Within HSE, O-deficient orthorhombic Pca2_1 Hf0.5Zr0.5O2 with uncompensated vacancies on 4.69% of the O sites (no applied stress, one SQS realization with cell contents Hf16Zr16O61) (remark: not checked against measurements) is found to have a theoretical band gap (counting any defect levels) of 2.2 eV. P21/c-ZrO2 (epitaxially strained to the (011) plane of the polar phase at +2% biaxial strain, in its own lowest-energy orientation) was studied in HSE06 on r2SCAN+rVV10 geometries (remark: not checked against measurements), where its theoretical band gap equals 5.5 eV. Within DFT-LDA, layered hexagonal (held flat) AlN with Lu on 33.3% of the cation sites (clamped to the wurtzite phase's (0001) plane at +2% biaxial strain, one quasi-random Al32Lu16N48 cell) (remark: the same calculation in HSE06 missed its lab check) is found to have a theoretical band gap (counting any defect levels) of 1.2 eV. Within HSE06 on r2SCAN+rVV10 geometries, polar orthorhombic ZrO2 (space group Pca2_1) with 6.25% of the cations replaced by La and 6.25% by Nb (fully relaxed, one Zr28La2Nb2O64 SQS, uniform switching through the tetragonal P4_2/nmc structure) is found to have a theoretical band gap (at the transition state) of 4.8 eV. Within HSE06 on r2SCAN+rVV10 geometries, rutile TiO2 with 2 Y_Ti and 1 V_O per 8-f.u. cell ((101) film strained to lattice-match IrO2, minimum-energy configuration among those sampled, P1 space group) (remark: not checked against measurements; the rutile cell is partly reconstructed) is found to have a theoretical band gap of 4.2 eV. Within DD-PBE0 on r2SCAN+rVV10 geometries, LaScO3 perovskite (coherently strained (111) film, biaxial ε_∥ = +2%, P21/c symmetry) (remark: not checked against measurements) is found to have a theoretical band gap of 6.0 eV. Within HSE06 on r2SCAN+rVV10 geometries, wurtzite AlN with Gd on 41.7% of the cation sites (stress-free, one quasi-random Al28Gd20N48 cell, uniform polarization reversal through the layered hexagonal structure) (remark: 4f levels left out) is found to have a theoretical band gap (at the transition state) of 2.0 eV. Within HSE06 on r2SCAN+rVV10 geometries, Te-doped orthorhombic Pbcn HfO2 with 12.5% of cation sites doped (no applied stress, one SQS realization with cell contents Hf28Te4O64) (remark: not checked against measurements) is found to have a theoretical band gap (counting any defect levels) of 4.8 eV. Within GGA-PBEsol, wurtzite GaN doped with 16.7% B on the cation sites ((0001) epitaxial film, +3% biaxial strain, alloy modeled by one Ga40B8N48 SQS) (remark: the same calculation in HSE06 missed its lab check) is found to have a theoretical band gap (counting any defect levels) of 1.6 eV. Within HSE06 on r2SCAN+rVV10 geometries, monoclinic (P21/c) ZrO2 with Y on 12.5% of the cation sites and compensating vacancies on 3.12% of the O sites (clamped to the polar phase's (001) plane at +2% biaxial strain, in its own lowest orientation, one quasi-random Zr28Y4O62 cell) (remark: not checked against measurements) is found to have a theoretical band gap (counting any defect levels) of 5.1 eV. a 4-layer stack of InSe in AbbA BccB AbbA BaaB stacking (stacking listed bottom to top, anions in uppercase) was studied in r2SCAN+rVV10 (remark: not checked against measurements), where its theoretical band gap equals 1.2 eV. Within HSE, wz-Al0.67Sc0.33N with Si and compensating vacancies on 12.5% and 4.17% of the cation lattice sites, respectively (no applied stress, one SQS realization with cell contents Al24Sc16Si6N48) (remark: this method missed its lab check) is found to have a theoretical band gap (counting any defect levels) of 3.6 eV.